Calculations on Ti_Si in β-silicon nitride (charge -1, spin 1/2, about Cs symmetry, nucleus: Si with 4 N at 1.67 to 1.74 Å, 3.13 Å from the atom with the most spin) with HSE06 (remark: the isotropic part lacks core polarization) yield a ²⁹Si principal hyperfine coupling constant (smallest in magnitude) of -17.8 MHz, a ²⁹Si A-tensor principal component of second-largest magnitude of -18.0 MHz and a silicon-29 hyperfine interaction along the principal axis of strongest coupling of -21.8 MHz. With HSE06, we obtain for the Zn_Si–Fe_i center in diamond cubic silicon (charge 0, spin 2, about Cs symmetry, nucleus: Si with 4 Si at 2.34 to 2.36 Å, 4.81 Å from the atom with the most spin, mean of 2 alike) (remark: the isotropic part lacks core polarization) a ²⁹Si principal hyperfine coupling constant (smallest in magnitude) of -4.98 MHz, a ²⁹Si A-tensor principal component of second-largest magnitude of -5.08 MHz and a silicon-29 hyperfine interaction along the principal axis of strongest coupling of -9.07 MHz. With HSE06, we obtain for Ti_i in 4H-silicon carbide [P6_3mc] (4H polytype, charge +2, spin 1, about C3v symmetry, nucleus: Si with 4 C at 1.78 to 2.05 Å and 1 Ti at 2.22 Å, 2.22 Å from the atom with the most spin, mean of 3 alike) (remark: the isotropic part lacks core polarization) a ²⁹Si principal hyperfine coupling constant (smallest in magnitude) of -3.37 MHz, a ²⁹Si A-tensor principal component of second-largest magnitude of 5.72 MHz and a silicon-29 hyperfine interaction along the principal axis of strongest coupling of 6.27 MHz. Calculations on Au on Si's site in α-quartz SiO2 [P3221] (charge +1, spin 1, about C1 symmetry, nucleus: Si with 4 O at 1.60 to 1.67 Å, 3.2 Å from the atom with the most spin, mean of 2 alike) with HSE06 (remark: the isotropic part lacks core polarization) yield a ²⁹Si principal hyperfine coupling constant (smallest in magnitude) of 7.28 MHz, a ²⁹Si A-tensor principal component of second-largest magnitude of 7.83 MHz and a silicon-29 hyperfine interaction along the principal axis of strongest coupling of 8.28 MHz. Calculations on the C_N–Va_O center in sinoite (disilicon dinitride oxide) (charge 0, spin 1/2, about C1 symmetry, nucleus: Si with 1 O at 1.63 Å, 2 N at 1.72 Å and 1 C at 1.82 Å, 1.82 Å from the atom with the most spin) with HSE06 (remark: the isotropic part lacks core polarization) yield a ²⁹Si principal hyperfine coupling constant (smallest in magnitude) of 34.7 MHz, a ²⁹Si A-tensor principal component of second-largest magnitude of 36.4 MHz and a silicon-29 hyperfine interaction along the principal axis of strongest coupling of 38.2 MHz.